We ran r²SCAN on CdSiSbAs [I212121] and found that its hole mass (harmonic mean over directions) is 0.107 m_e.
When Cu2BiSbS2F4 [Amm2] is calculated with vdW-DF3-opt1 (remark: doubtful), the hole mass (harmonic mean over directions) is 0.718 m_e.
We ran PBEsol on Mg2TaN3 [C2/c] (uniaxial [010] strain of +1.5%) and found that its hole mass (harmonic mean over directions) is 0.589 m_e, its energy relative to the unstrained cell is 0.878 meV/atom and its uniaxial stress, positive in tension is 1.644 GPa.
When InAl3P3Sb [Pmm2] (uniaxial [001] strain of +2%) is calculated with PBEsol (remark: doubtful), the hole mass (harmonic mean over directions) is 0.359 m_e.
We ran vdW-DF2 on SrZnO2 [R-3m] (biaxial ε∥ = -2%, (10-10) plane) and found that its hole mass (harmonic mean over directions) is 1.404 m_e, its energy relative to the unstrained cell is 7.067 meV/atom and its mean in-plane stress, positive in tension is -2.819 GPa.
We ran BEEF-vdW on CCl3F3Si [C2/m] (P = 2 GPa) and found that its hole mass (harmonic mean over directions) is 2.524 m_e.
We ran PBEsol on InGaB2N4 [P3m1] and found that its hole mass (harmonic mean over directions) is 0.519 m_e, its shear modulus (Hill average) is 67.73 GPa, its Young's modulus (Hill average) is 183.9 GPa, its elastic constant C11 is 262.9 GPa and its elastic constant C12 is 200.0 GPa.
We ran PBEsol on Sr2YTaO6 [P21/c] (at 8 GPa) (remark: doubtful) and found that its hole mass (harmonic mean over directions) is 3.550 m_e.
When Lu3O4Br [P4/mmm] is calculated with mTASK (remark: doubtful), the hole mass (harmonic mean over directions) is 1.145 m_e.
When KLaSn2O6 [P4/mmm] (uniaxial [100] strain of +1.2%) is calculated with r²SCAN (remark: doubtful), the hole mass (harmonic mean over directions) is 1.998 m_e.
We ran r2SCAN-L on LiAg2InCl6 [R3] and found that its hole mass (harmonic mean over directions) is 3.164 m_e.
We ran PBEsol on CsAs4N3O6 [P6/mmm] (+5.4% shear, axes [1-100] and [11-20]) (remark: doubtful) and found that its hole mass (harmonic mean over directions) is 2.477 m_e.
We ran LAK on hexagonal delafossite YCuO2 (biaxial ε∥ = -2.4%, (10-10) plane) (remark: doubtful) and found that its hole mass (harmonic mean over directions) is 3.204 m_e.
We ran TASK on CH4N2O [Pnma] and found that its hole mass (harmonic mean over directions) is 2.828 m_e.
We ran r²SCAN on Be2Si2SbAs3 [C2] and found that its hole mass (harmonic mean over directions) is 0.210 m_e and its median energy of the optical transitions is 4.493 eV.
We ran PBEsol on NaSeO2F [P21/m] (remark: doubtful) and found that its hole mass (harmonic mean over directions) is 4.748 m_e.
We ran PBEsol on Na2AlBSe4 [I-4] and found that its hole mass (harmonic mean over directions) is 0.470 m_e.
When KAlSe2 [I4/mcm] is calculated with optPBE-vdW (remark: doubtful), the hole mass (harmonic mean over directions) is 1.245 m_e.
When KScS2 [P63/mmc] is calculated with WC, the hole mass (harmonic mean over directions) is 0.556 m_e.
We ran GAM on ScInO3 [P2/m] (remark: doubtful) and found that its hole mass (harmonic mean over directions) is 2.422 m_e.
We ran PBEsol on Li9BiSb2 [Immm] (biaxial ε∥ = -1.5%, (001) plane) and found that its hole mass (harmonic mean over directions) is 0.251 m_e, its energy relative to the unstrained cell is 2.290 meV/atom and its mean in-plane stress, positive in tension is -1.445 GPa.
We ran PBEsol on MgPbSSe [R3m] and found that its hole mass (harmonic mean over directions) is 0.285 m_e, its shear modulus (Hill average) is 32.61 GPa, its Young's modulus (Hill average) is 83.46 GPa, its elastic constant C11 is 99.71 GPa and its elastic constant C12 is 39.81 GPa.
We ran WC on SrSbAsO6 [P312] (remark: doubtful) and found that its hole mass (harmonic mean over directions) is 4.692 m_e.
We ran PBEsol on KHI2 [R-3m] and found that its hole mass (harmonic mean over directions) is 1.048 m_e, its elastic constant C11 is 8.02 GPa, its elastic constant C12 is 6.64 GPa, its elastic constant C13 is 7.78 GPa and its elastic constant C33 is 17.77 GPa.